According to r2SCAN, a Ga atom (bonded to 4 O; 3.55 Å from the defect) at an O vacancy (charge +2; the missing O was bonded to 1 In and 2 Zn; nearest metals Zn at 2.0 Å, Zn at 2.4 Å, In at 2.7 Å, Ga at 3.1 Å and Ga at 3.5 Å) in a-InGaZnO (In:Ga:Zn = 1:1:2) (remark: such values missed their lab check; a learned potential made the glass) has a quadrupole coupling C_Q of ⁷¹Ga of -8.3 MHz and a field-gradient asymmetry η of 0.68.

According to r²SCAN on r²SCAN+rVV10 geometries, an F atom (in F4Mo; bonded to Mo; F-Mo 1.80 Å) of reacted MoF6 (split into F4Mo (on Hf and O) and 2 × F (on Hf)) on clean monoclinic HfO₂(001) surface (coverage 0.95 per nm²) (remark: the surface is metastable, as it has a lower form; other products may be lower) has a Bader charge of F (ground state) of -0.52 e.

At the r2SCAN level, the polar Pca2₁ phase of ZrO₂ with 9.38 cat.% La and 9.38 cat.% V (stress-free, one quasi-random Zr26La3V3O64 cell, uniform polarization reversal with oxygen crossing the cation planes, through Pbcm) (remark: the same calculation in r2SCAN+rVV10 missed its lab check; the polar phase is strongly distorted; real films switch at far lower fields) shows an intrinsic coercive field from the path's steepest slope (forward) of 21.5 MV/cm and an intrinsic coercive field from the path's steepest slope (backward) of 14.9 MV/cm.

At the r²SCAN-D4//ωB97X-D3(BJ) level, the gas-phase ion-pair formation e⁻ + MgCp(vinyl) → Mg(vinyl)⁺ + Cp⁻ + e⁻ (remark: not checked against measurements) shows a thermochemical threshold energy at 0 K of 8.58 eV.

According to r²SCAN + defect scattering theory, the (V_Al–Nᵢ) defect complex in cubic PtAl (space group P2₁3) (remark: not checked against measurements; only the initial slope, as a whole at.% may add far less; spin-orbit coupling would change it; only metastable, as the same atoms are lower as a pair; another form has nearly the same energy) has a residual resistivity in the dilute limit of 126 μΩ cm per at.%.

According to PBEsol on r²SCAN geometries, vacancy-mediated migration of K in hexagonal Pd₂Si (space group P6̄2m) (on Pd's site, paired with a vacancy of Pd) (remark: not checked against measurements; the host rearranges differently round the pair and the lone vacancy) has a solute-vacancy binding energy (positive if they attract) of 0.58 eV.

At the optB88-vdW//rev-vdW-DF2 level, RhCl(PF₃)₂* → Rh(PF₃)₂* + Cl* on Rh(111) precovered with 11.4 Al/nm² (1.57 nm² cell) (remark: the same calculation in rev-vdW-DF2 missed its lab check on clean surfaces' barriers; the surface itself rearranges; the layer rearranges into a lower form than its reference; an adsorbed state may be short-lived; it may split as it lands; counts from the reactant's rearranged layer; the top may be too high, as its layer is in a higher form than the reactant's; the search may have missed a lower arrangement of the layer) shows an activation barrier from the adsorbed reactant of 0.09 eV.

At the r²SCAN+rVV10//rev-vdW-DF2 level, the Si₃H₈* → SiH₃SiHSiH₃* + H* step on Si-terminated NbSi₂(101̄2) at a CH₃O precoverage of 7.8 nm⁻² (1.53 nm² cell) (remark: the same calculation in rev-vdW-DF2 missed its lab check on clean surfaces' barriers; the surface itself rearranges; an adsorbed state may be short-lived; it may split as it lands; the barrier may be too low, as DFT didn't follow the whole path) shows an activation barrier from the adsorbed reactant of 2.08 eV.

At the RPBE//r²SCAN+rVV10 level, the reaction Zr(NMe2)3* + F* → Zr vacancy + ZrF(NMe2)3(g) at a top Zr atom (originally bonded to 6 F) on amorphous-phase ZrF₄ (1.39 nm² cell) (remark: not checked against measurements; a state may be metastable; one site of one small amorphous model) shows a desorption energy of the etch product of 0.90 eV.

According to PBEsol, diffusion of the pair of substitutional Cu and a vacancy on Si sites along the Σ11 (113)[1-10] symmetric tilt grain boundary in fluorite CoSi2 (remark: not checked against measurements; a path might leave an antisite behind; a lower path may exist) has a migration barrier (along [1-10]) of 1.90 eV, a migration barrier in the easiest direction minus the bulk's of 0.27 eV and a migration barrier in the easiest direction minus the bulk's, plus the segregation energy of -2.73 eV.

At the harmonic transition-state theory on r²SCAN+rVV10//rev-vdW-DF2 level, the reaction Ru(CH2CHCHCH2)(PhEt)* → Ru(CH2CHCHCH2)* + PhEt* on Ru(0001) precovered with 7.5 CO per nm² (1.59 nm² cell, PhEt: ethylbenzene) (remark: the same calculation in rev-vdW-DF2 missed its lab check on clean surfaces' barriers; may be too fast, as any rise to the separated fragments isn't counted) shows a log10 of the reaction probability per collision from the gas (300 °C, if the layer doesn't block it) of 0.0.

At the r2SCAN level, a Zn atom (bonded to 4 O; 3.74 Å from the defect) at an O vacancy (charge 0; the missing O was bonded to 4 Zn; nearest metals Zn at 1.5 Å, Zn at 1.6 Å, Zn at 1.7 Å, Zn at 2.9 Å and Zn at 3.2 Å) in a-InGaZnO (In:Ga:Zn = 5:1:6) (remark: not checked against measurements; a learned potential made the glass; with the core hole its sign may differ) shows an initial-state Zn 1s binding-energy shift (relative to its element's mean in the defect-free film) of 0.21 eV and an initial-state Zn 1s binding-energy shift (relative to the same atom without the defect) of 0.01 eV.

At the PW6B95-D3(BJ)//ωB97X-D3(BJ) level, an intermediate of the gas-phase reaction Ru(EtCp)(dmpd) + Si(NH2)4 → Ru(dmpd)(NH2) + Si(NH2)3(cyclo[C(CH2CH3)CHCHCHCH]) (singlet, with both the old and the new bonds; second reactant: a molecular model of an amino group; surface modeled: silicon nitride; dmpd: 2,4-dimethylpentadienyl) (remark: not checked against measurements) shows an enthalpy at 298 K relative to the separated reactants of 168.4 kJ/mol.

According to LAK ΔSCF on r²SCAN geometries, a random atom in amorphous In-Ga-Zn oxide (In:Ga:Zn = 1:4:1) (defect-free) (remark: not checked against measurements; a learned potential made the glass) has a core-level In 3d binding-energy shift (relative to its element's mean in the defect-free film, highest of 16 sites) of 0.64 eV, a scatter (1σ) of the core-level In 3d binding-energy shift (over 16 sites) of 0.33 eV, a core-level In 3d binding-energy shift (relative to its element's mean in the defect-free film, mean over the 6 sites where it's bonded to 5 O) of -0.01 eV, a core-level In 3d binding-energy shift (relative to its element's mean in the defect-free film, mean over the 8 sites where it's bonded to 6 O) of -0.10 eV, a core-level O 1s binding-energy shift (relative to its element's mean in the defect-free film, mean over 64 sites) of -0.05 eV and a core-level O 1s binding-energy shift (relative to its element's mean in the defect-free film, lowest of 64 sites) of -1.02 eV.

At the r²SCAN ΔSCF on HSE06 geometries level, an O atom (bonded to 3 Hf at 2.02 to 2.29 Å; 2.5 Å from the defect's centre; 4.5 Å into the amorphous HfO2 from the SiO2/HfO2 interface nearest the channel's lower face) at an O vacancy (charge 0; 4.8 Å into the amorphous HfO2 from the SiO2/HfO2 interface nearest the channel's upper face) in a stack of HfO₂/SiO₂ gate stack on Si(110) (remark: atoms' shifts narrowly missed their lab check; one small model of the interface; includes this model's interface dipole) shows a core-level O 1s binding-energy shift (relative to the mean line inside the amorphous SiO2 on the channel's upper face without the defect) of -1.62 eV.

According to rev-vdW-DF2, an ordered monolayer of the phosphonic acid C18H39O3P (R-PO(OH)2 → RPO3H* + H*, R = octadecyl, H* on a surface anion) on pristine RuO₂(110) (5.1 molecules per nm², 2 per cell) (remark: this kind of calculation missed its lab check; r2SCAN+rVV10's magnetism here may be an artefact; such tilts were far too large; not every molecule is bonded to the surface; protons moved, so the layer isn't quite the equation's product; without spin, though the layer may be magnetic) has a mean tilt of the tails from the surface normal of 19 degrees.